Computed values

initially adsorbate-free monoclinic ZrO2(-111) after uptake of 5.3 HF per nm², 1.33 nm² slab cell / r2SCAN+rVV10 (remark: a rebuilt layer, which a real surface needn't reach; from a provisional projection) / baseline mean ICOHP per surviving O–Zr back bond, prior to modification, surface O that goes on to bond 2 added H: -6.44 eV / average O-Zr back-bond ICOHP after surface modification (unbroken bonds, surface O with 2 added H): -3.00 eV
wurtzite AlN with Ti on 8.33% of the cation sites and C on 8.33% of the anion sites, stress-free, one quasi-random Al44Ti4C4N44 cell / HSE06 / static k value perpendicular to the c-axis at fixed strain: 8.55 / static relative permittivity ε_r along c at constant strain: 10.83
an isolated pair of neutral Zn and Tc atoms, lowest electronic state found, relative to the separate atoms / scalar-relativistic PBE0 (remark: not checked against measurements) / pair potential V(r) at r = 0.3 Å: 8196.7 eV / pair potential V(r) at r = 0.35 Å: 5514.8 eV / pair potential V(r) at r = 0.4 Å: 3814.6 eV / pair potential V(r) at r = 0.45 Å: 2728.6 eV / pair potential V(r) at r = 0.5 Å: 2009.9 eV / pair potential V(r) at r = 0.6 Å: 1061.4 eV
gas-phase reaction RhO2 → Rh + O2 / ωB97M(2)//PBE0-D3(BJ) (remark: the same calculation in ωB97M-V missed its lab check on main-group barriers; the saddle lies below the separated products; far from the other functionals) / enthalpy barrier at 298 K for one step: 369.9 kJ mol⁻¹
oxygen interstitial close to the amorphous Al2O3/amorphous InGaZnO4 interface, on the a-InGaZnO4 side, 0.5 Å from interface 1, bonds: 1 O at charge +2, 2 Ga and 1 Zn at charge -2 / TASK (remark: one site in one model; includes a wider rearrangement of the stack; the defect moves or rebonds away from this site; the same calculation in HSE06 missed its lab check) / U_eff = E(q+1) + E(q−1) − 2E(q) at q = 0: -0.18 eV
gaseous tetrakis(tert-butoxo)tin (Sn(OtBu)4), Sn atom (bonded to 4 O), free molecule / HSE06 ΔSCF on r2SCAN+rVV10 geometries / core-level Sn 3d5/2 binding-energy shift (relative to Sn bonded to 4 C in gaseous SnMe4): 1.09 eV
amorphous SiO2 with 4.1 OH per nm², reaction [C2H3O2]* + WCl5 → Cl* + [C2H3O2]WCl4 at a full inhibitor layer of acetic acid (bound by AcOH + OH* → C2H3O2* + H2O; 3.4 per nm²), less one molecule per cell,, 1.45 nm² cell / r2SCAN+rVV10 (remark: not checked against measurements; one patch of a glass that a learned potential made; the slab has a lower form) / energy change of reaction from isolated reactants to adsorbed products: -0.97 eV / E(separated products) − E(separated reactants): -0.24 eV
(benzene)(1,3-cyclohexadiene)ruthenium adsorbed on Si0.5Ge0.5(100)-(2×1), with one H on each dimer atom, coverage 0.82 × 10¹⁴ cm⁻², molecular state / ωB97M-V//r2SCAN+rVV10 (remark: not checked against measurements; one random arrangement of the alloy; at best metastable, as a reacted form is lower in r2SCAN+rVV10) / adsorption energy, defined as E(adsorbate/surface) − E(surface) − E(free adsorbate): -0.73 eV
N on O's site in a stack of monoclinic HfO2(010) between Mo(110) electrodes with 5.6 more O per nm², 4.5 Å from the electrode's outer plane at interface 1, in the monoclinic HfO2, at a site bonded to 3 Hf, 9.4×10¹³ per cm² / HSE06 (remark: one site in one model; not checked against measurements) / formation energy with E_F at the electrode Fermi level, relative to N2 and O2 molecules: 3.62 eV
gas-phase reaction HfCp(NMe2)3 → HfCpH(NMe2)2 + MeN=CH2 / r2SCAN-D4//PBE0-D3(BJ) (remark: not checked against measurements) / ΔH(298 K) of reaction: 184.4 kJ mol⁻¹
Al8Mo3 (C2/m, no. 12), chemical (antisite) disorder, long-range order parameter S = 0.75, with 1 fully ordered and 0 fully disordered / PBEsol (remark: a cell changed shape, which a film might not allow) / shortest Mo–Mo distance: 2.45 angstrom / minimum Mo–Al nearest-neighbor distance: 2.47 angstrom / shortest Al–Al distance: 2.56 angstrom
beta-silicon nitride, K replacing Si (K_Si) / HSE06 / full width at half maximum of the emission band at 300 K for electron capture at charge -2: 0.70 eV
amorphous In-Zn oxide (In:Zn = 1:3), O atom (neighbours Zn at 2.00 Å (which has 5 O), In at 2.03 Å (5 O), In at 2.05 Å (4 O); 2.31 Å from the defect) at an O vacancy (charge +2; the missing O was bonded to 2 In and 2 Zn; nearest metals In at 2.1 Å, Zn at 2.6 Å, Zn at 2.6 Å, In at 2.7 Å and Zn at 3.2 Å) / LAK on r2SCAN geometries (remark: such values missed their lab check; a learned potential made the glass; includes a lasting rearrangement of the glass) / ¹⁷O QCC (C_Q): 2.32 MHz / EFG asymmetry parameter η: 0.65
ring opening of adsorbed cyclo[CCHCHCHCH] to CHCHCHCHC* on Co(0001) / optB88-vdW//rev-vdW-DF2 (remark: not checked against measurements) / reaction energy at infinite separation of the adsorbed species: -0.50 eV
Ge–Si bond cleavage in GeH2(SiH3)-SiH3 (SiGe cluster model) by OH⁻ and N(CH3)4⁺ in aqueous solution, direct mechanism with no adduct intermediate, 3 additional explicit waters, preformed etchant complex at 1 mol/L / ωB97M-V/SMD//B3LYP-D4 (remark: this method missed its lab check) / ΔG of the reactant complex vs. separated reactants (25 °C): 24.7 kJ mol⁻¹ / Gibbs energy with respect to the infinitely separated reactants of the intermediate with the bond cleaved and a new group attached to the centre at 25 °C: 100.5 kJ mol⁻¹ / Gibbs free energy of the second transition state (H transfer) relative to the separated reactants at 25 °C: 115.1 kJ mol⁻¹ / product-complex free energy at 25 °C, referenced to the free reactants: 16.1 kJ mol⁻¹
gaseous CuF(NH2)⁺, triplet, cation of: amidofluorocopper / ωB97X-D3(BJ) (remark: a ground state's spin is unsure) / Cu–F distance: 1.689 angstrom / Cu–N distance: 1.913 angstrom / F-Cu-N bond angle: 180 degrees